{"formula": "orthorhombic Au3CuNi2Sn2", "sg": "Amm2", "case": "-3.6% uniaxial strain along [100], other dimensions held", "xc": "GGA-PBEsol", "mean distance to the nearest neighbour [Å]": 2.560, "shortest distance from Sn to its first shell of neighbours [Å]": 2.555, "longest distance from Sn to its first shell of neighbours [Å]": 2.871}
{"formula": "CdI2-type magnesium diiodide", "sg": "P-3m1", "case": "+1.12% shear strain between [1-100] and [11-20]", "xc": "PBE+D3(BJ)", "mean distance to the nearest neighbour [Å]": 2.902, "shortest distance from I to its first shell of neighbours [Å]": 2.902, "longest distance from I to its first shell of neighbours [Å]": 2.919}
{"formula": "monoclinic ordered Ge0.5Si2.5N4", "sg": "Pm", "case": "+2.25% shear strain between [010] and [001]", "xc": "GGA-PBEsol", "mean distance to the nearest neighbour [Å]": 1.742, "shortest distance from N to its first shell of neighbours [Å]": 1.720, "longest distance from N to its first shell of neighbours [Å]": 1.833}
{"formula": "monoclinic TaNbMo2S8", "sg": "Pm", "case": "-3.6% uniaxial strain along [010], other dimensions held", "xc": "r2SCAN+D3(BJ)", "mean distance to the nearest neighbour [Å]": 2.407, "shortest distance from Ta to its first shell of neighbours [Å]": 2.417, "longest distance from Ta to its first shell of neighbours [Å]": 2.458}
{"formula": "trigonal Mg2HgSeTe2", "sg": "P3m1", "case": "on the lattice of Cd2HgSeTe2", "xc": "GGA-PBEsol", "mean distance to the nearest neighbour [Å]": 2.737, "mean distance from the Mg site to its 4 nearest neighbours [Å]": 2.757}
{"formula": "stishovite (SiO2)", "sg": "P42/mnm", "xc": "GGA-PBEsol", "remark": "doubtful", "mean distance to the nearest neighbour [Å]": 1.768}
{"formula": "rutile tin(IV) oxide", "sg": "P4_2/mnm", "case": "+1.6% biaxial strain in the (001) plane, other dimensions held", "xc": "GGA-PBEsol", "mean distance to the nearest neighbour [Å]": 2.084, "shortest distance from Sn to its first shell of neighbours [Å]": 2.084, "longest distance from Sn to its first shell of neighbours [Å]": 2.104}
{"formula": "Bi2Te2Se", "case": "ultrathin sheet, +3% biaxial strain in its plane", "xc": "GGA-PBE", "mean distance to the nearest neighbour [Å]": 3.073, "height between the outermost atoms [Å]": 7.199, "shortest distance from Bi to its first shell of neighbours [Å]": 2.936, "longest distance from Bi to its first shell of neighbours [Å]": 3.305}
{"formula": "hexagonal LuRuB", "sg": "P-62m", "case": "+2% biaxial strain in the (0001) plane, other dimensions held", "xc": "GGA-PBEsol", "mean distance to the nearest neighbour [Å]": 2.485, "shortest distance from Ru to its first shell of neighbours [Å]": 2.325, "longest distance from Ru to its first shell of neighbours [Å]": 2.922}
{"formula": "orthorhombic NbWMo", "sg": "Fmm2", "case": "+3.6% biaxial strain in the (001) plane, other dimensions held", "xc": "GGA-PBEsol", "mean distance to the nearest neighbour [Å]": 2.748, "shortest distance from Nb to its first shell of neighbours [Å]": 2.816, "longest distance from Nb to its first shell of neighbours [Å]": 2.858}
{"formula": "monoclinic ordered Hf0.5Ti0.5O2", "sg": "C2/m", "case": "+4.5% shear strain between [010] and [001]", "xc": "GGA-PBE", "remark": "doubtful: the cells may differ in a second way, such as a distortion that only some of them made, so their differences needn't come from the stated change", "mean distance to the nearest neighbour [Å]": 1.958, "shortest distance from Ti to its first shell of neighbours [Å]": 1.888, "longest distance from Ti to its first shell of neighbours [Å]": 2.178}
{"formula": "Sb3GaSe4Te2", "case": "sheet, -0.5% biaxial strain in its plane", "xc": "GGA-PBE", "mean distance to the nearest neighbour [Å]": 2.674, "height between the outermost atoms [Å]": 8.159, "shortest distance from Ga to its first shell of neighbours [Å]": 2.422, "longest distance from Ga to its first shell of neighbours [Å]": 2.547}
{"formula": "CdZn6O7", "sg": "Imm2", "case": "on the lattice of MgZn6O7", "xc": "GGA-PBE", "mean distance to the nearest neighbour [Å]": 1.986, "mean distance from the Cd site to its 4 nearest neighbours [Å]": 2.183}
{"formula": "orthorhombic Mo3ReS8", "sg": "Imm2", "case": "+2% biaxial strain in the (010) plane, other dimensions held", "xc": "r2SCAN+D3(BJ)", "mean distance to the nearest neighbour [Å]": 2.399, "shortest distance from Mo to its first shell of neighbours [Å]": 2.398, "longest distance from Mo to its first shell of neighbours [Å]": 2.448}
{"formula": "hexagonal HfMoN2", "sg": "P-6m2", "case": "+1.5% shear strain between [11-20] and [0001]", "xc": "GGA-PBEsol", "mean distance to the nearest neighbour [Å]": 2.177, "shortest distance from Hf to its first shell of neighbours [Å]": 2.274, "longest distance from Hf to its first shell of neighbours [Å]": 2.309}
{"formula": "orthorhombic WMo3S6Se2", "sg": "Pmm2", "case": "+3.6% shear strain between [100] and [001]", "xc": "r2SCAN+D3(BJ)", "mean distance to the nearest neighbour [Å]": 2.410, "shortest distance from Mo to its first shell of neighbours [Å]": 2.387, "longest distance from Mo to its first shell of neighbours [Å]": 2.527}
{"formula": "orthorhombic In2AlN3", "sg": "Cmc2_1", "case": "-2.4% biaxial strain in the (100) plane, other dimensions held", "xc": "GGA-PBE", "mean distance to the nearest neighbour [Å]": 1.969, "shortest distance from In to its first shell of neighbours [Å]": 2.150, "longest distance from In to its first shell of neighbours [Å]": 2.163}
{"formula": "MnFe2Pt", "sg": "Pmm2", "case": "+3% biaxial strain in the (100) plane, other dimensions held", "xc": "GGA-PBE", "mean distance to the nearest neighbour [Å]": 2.604, "shortest distance from Fe to its first shell of neighbours [Å]": 2.538, "longest distance from Fe to its first shell of neighbours [Å]": 3.143}
{"formula": "NbC", "sg": "Fm-3m", "case": "on the lattice of VC", "xc": "GGA-PBE", "mean distance to the nearest neighbour [Å]": 2.079, "mean distance from the Nb site to its 6 nearest neighbours [Å]": 2.079}
{"formula": "ordered W0.5Mo0.5O3", "case": "ultrathin sheet, -1.5% biaxial strain in its plane", "xc": "GGA-PBE", "mean distance to the nearest neighbour [Å]": 1.794, "height between the outermost atoms [Å]": 6.615, "shortest distance from W to its first shell of neighbours [Å]": 1.691, "longest distance from W to its first shell of neighbours [Å]": 1.924}
{"formula": "WPtS2Se2", "case": "ultrathin sheet", "xc": "GGA-PBEsol", "mean distance to the nearest neighbour [Å]": 2.440, "height between the outermost atoms [Å]": 2.941, "lattice constant a [Å]": 3.403, "lattice constant b [Å]": 6.349, "mean distance from the W site to its 6 nearest neighbours [Å]": 2.452}
{"formula": "monoclinic zinc tin trioxide (ZnSnO3)", "sg": "C2/m", "case": "+2.25% shear strain between [100] and [010]", "xc": "GGA-PBE", "mean distance to the nearest neighbour [Å]": 1.988, "shortest distance from Sn to its first shell of neighbours [Å]": 2.003, "longest distance from Sn to its first shell of neighbours [Å]": 2.233}
{"formula": "monoclinic Hf3IrSi4", "sg": "Pm", "case": "on the lattice of Ti3IrSi4", "xc": "GGA-PBEsol", "mean distance to the nearest neighbour [Å]": 2.460, "mean distance from the Hf site to its 7 nearest neighbours [Å]": 2.601}
{"formula": "cubic cesium hexabromoselenate(IV) (Cs2SeBr6)", "sg": "Fm-3m", "case": "+1% biaxial strain in the (001) plane, other dimensions held", "xc": "GGA-PBEsol", "mean distance to the nearest neighbour [Å]": 2.849, "shortest distance from Br to its first shell of neighbours [Å]": 2.577, "longest distance from Br to its first shell of neighbours [Å]": 2.579}